DFT results

C-doped Σ9 (114)[11̄0] symmetric tilt grain boundary in bcc Mo, 1.19 solutes per nm² of boundary
functional: RPBE
remark: the same calculation in r2SCAN missed its lab check
energy change on moving the solute from its most stable bulk Mo site to the most stable segregation site (negative if bound): -2.50 eV